| Compound | Space group | Case | Method | Remark | Result |
|---|---|---|---|---|---|
| CsICl₆ | No. 166 | S(Cl), 1 in every 24 substituted | PBEsol | - | net spin moment of the cell 1 μB; largest spin moment on one atom 0.643 μB |
| Y3Cu2Ga7 | R-3m | neutral B interstitial, 48-atom cell, from the pure elements | PET-OMAD-S (machine-learned potential) | - | defect formation energy 1.8 eV |
| CaV₂O₆ | No. 15 | - | HSE06 | - | shortest distance between two atoms 1.620 Å |
| LiCaSn (112̄0) | No. 187 | 9.7 Å slab | PBEsol | - | surface energy 0.8 J/m² |
| M-type LuTaO₄ | No. 15 | - | HSE06 | - | energy of formation -3.4 eV per atom |
| ZnAl2O4 spinel | Fd-3m | Nb substituting for Zn, 1 in 8 | M06-SX | doubtful: the moment doesn't fit the electron count, so bands are partly filled on this k-mesh | computed widest gap near the Fermi level 4.586 eV; computed gap between filled and empty levels 0.000 eV; net spin moment of the cell 2.752 μB; largest spin moment on one atom 1.963 μB |
| half-Heusler LiMgN (110) | - | 5.3 Å slab | LDA | - | surface energy 1.6 J/m² |
| TlCdSbBr₆ | No. 149 | neutral V(Br), 27-atom host supercell | LDA | - | net spin moment of the cell 0.999 μB; largest spin moment on one atom 0.326 μB |
| GdNiPd3In | R3m | - | PBEsol | - | density of states within about 0.4 eV of the Fermi level 0.619 states/eV per atom; spin polarisation near the Fermi level -3.35 %; largest spin moment on one atom 6.971 μB |
| BaSr3CaZn | I4/mmm | - | r2SCAN+SOC | - | energy of formation -0.1 eV per atom |
| Zr₃Nb₂Ge₃ | No. 193 | In(Ge), 1 in every 12 substituted | r2SCAN+SOC | - | density of states within about 0.4 eV of the Fermi level 0.532 states/eV per atom |
| Co₃Si | No. 139 | As(Si), 1 in every 8 substituted | PBEsol | - | lattice constant a 3.523 Å; lattice constant c 6.659 Å; mean distance from the doped site to its 12 nearest neighbours 2.471 Å; change in volume per atom 0.588 % |